DFT results

With GGA-PBE, we obtain for PbSi5C6 [P3m1] a V/N of 11.7 Å3/atom.
With GGA-PBE, we obtain for Hf9Mo3CrGa [P6_3/mmc] a net magnetization of 0.00 Bohr magnetons per atom.
With LDA, we obtain for AlNO4 [I-4] a VRH shear modulus G of 26.57 GPa, an aggregate Young's modulus Y (VRH) of 68.94 GPa, a single-crystal elastic constant C11 of 103.2 GPa, a single-crystal elastic constant C12 of 18.94 GPa and a single-crystal elastic constant C13 of 49.20 GPa.
With r²SCAN, we obtain for KSrCO3F [P-6m2] (uniaxial [0001] strain of +1.5%, laterally clamped) (remark: without LO-TO splitting) an ω_max(Γ) of 1440 1/cm.